We ran rev-vdW-DF2 on SiH₃ adsorbed on Rh(211) already carrying 5.6 Cl adatoms per square nanometre (1.07 nm² cell) (remark: an adsorbed state may be short-lived) and found that its shortest Si–Rh bond length between adsorbate and surface is 2.36 Å, its shortest H–Rh bond length between adsorbate and surface is 1.65 Å and its maximum Si-H bond length within the adsorbate is 1.87 Å.